Formula & Symmetry & Case & Theory & Result \\
\hline
CuPt2Co & P4/mmm, no. 123 & - & r²SCAN & DOS within ~0.2 eV of EF 0.671 states/eV per atom; Fermi velocity averaged over the Fermi surface 4.822 10⁵ m/s; electron spin polarization in an energy window around EF -49.48 %; largest local spin magnetic moment μ_spin 2.202 μ_B \\
SnCu5 & Cmmm, no. 65 & at the lattice parameters of Ni5Sn & r²SCAN & DOS within ~0.2 eV of EF 0.262 states/eV per atom \\
SnIn2Ni4Ca & R-3m, no. 166 & - & PBEsol & DOS within ~0.2 eV of EF 0.529 states/eV per atom \\
SbGa3P4 & P3m1 & - & mBEEF & DOS within ~0.2 eV of EF 0.246 states/eV per atom \\